## monoclinic B₄NP₂As (Cm)
r2SCAN results
minimum distance between any two atoms: 1.561 Å

## monoclinic AgAl (C2/m)
r2SCAN results
minimum distance between any two atoms: 2.656 Å

## monoclinic ordered ZnS₀.₄Se₀.₂Te₀.₄ (Cm)
HSE06 results
minimum distance between any two atoms: 2.341 Å

## monoclinic Cu₃O₂F₂ (P2₁/c)
HSE06 results
minimum distance between any two atoms: 1.893 Å